Simulation summary

| Crystal | System | Theory | Remark | Log10 of the forward rate constant in s⁻¹ (200 °C) | Log10 of the forward rate constant in s⁻¹ (300 °C) | Log10 of the forward rate constant in s⁻¹ (400 °C) | Log10 of the backward rate constant in s⁻¹ (300 °C, per site at unit coverages) |
|---|---|---|---|---|---|---|---|
| the reaction Rh(CH3)F5* → RhF5* + CH3* on Rh(111) | - | harmonic transition-state theory on optB88-vdW//rev-vdW-DF2 | the same calculation in rev-vdW-DF2 missed its lab check on barriers; a much lower path may exist | -1.8 | 0.6 | 2.2 | -2.6 |
| the reaction Ru(C6H6)* → Ru* + C6H6* on Al-terminated RuAl(100) | - | harmonic transition-state theory on RPBE//rev-vdW-DF2 | only an estimate, as no saddle converged | -9.8 | -5.8 | -3.0 | 5.2 |
| Mo(OH)Cl3* → MoOCl3* + H* on Mo(110) | - | harmonic transition-state theory on optB88-vdW//rev-vdW-DF2 | the same calculation in rev-vdW-DF2 missed its lab check on barriers | 4.6 | 6.1 | 7.1 | -1.5 |
| HI* → H* + I* on I-precovered Ru(0001) (5.9 I atoms/nm²) | 1.02 nm² cell | harmonic transition-state theory on r2SCAN+rVV10//rev-vdW-DF2 | the same calculation in rev-vdW-DF2 missed its lab check on clean surfaces' barriers; the saddle is mainly another motion than the bond's breaking | 11.2 | 11.6 | 11.8 | 1.5 |